DFT results

Crystal, Space group, Case, Method, Remark, Result
HfZrO4, "Pc, #7", "Fe_{Hf}, polar orthorhombic phase, Hf and Zr in alternate (001) planes, charge -1, spin 5/2, about C1 symmetry, nucleus: Zr with 7 O at 2.02 to 2.29 Å, 3.59 Å from the atom with the most spin", hybrid DFT (HSE06), hardly checked against measurements for such a metal; the isotropic part is numerically unsure by about 3 MHz; the isotropic part lacks core polarization, ⁹¹Zr hyperfine interaction tensor eigenvalue closest to zero -0.93 MHz; zirconium-91 principal hyperfine coupling (intermediate in magnitude) -1.26 MHz; ⁹¹Zr principal hyperfine coupling constant of largest magnitude -1.98 MHz
bare rutile SnO2(110), -, "ordered monolayer of the phosphonic acid C18H39O3P (R-PO(OH)2 → RPO3H* + H*, R = octadecyl, H* on a surface anion), 3.11 molecules per nm², 2 per cell", rev-vdW-DF2, "this kind of calculation missed its lab check; sensitive to the slab's thickness; such changes were mostly too negative; a proton has passed between the heads, so the equation gives their average form", "vacuum level shift ΔE_vac on coating, excluding band bending -1.50 eV"